DFT results

ordered Ba0.5Ca0.5S [P6_3/mmc], (11-20) face, 4.2 Å film
functional: PBEsol
CBM depth below vacuum: 1.60 eV

Zn6Cu5Pt [Immm], (001) face, 5.7 Å film
functional: r²SCAN
electron work function: 4.56 eV

Nb2ZrMgO8 [C2], neutral vacant O site (site 2 of 4), 24-atom cell
functional: r²SCAN
average outward relaxation of the first-neighbor shell around the defect: -0.097 Å
maximum change in position of a host atom: 0.184 Å

RuMnV6 [Amm2]
functional: PBEsol
electronic DOS in a window of about ±0.4 eV centered on the Fermi energy: 0.864 states/eV per atom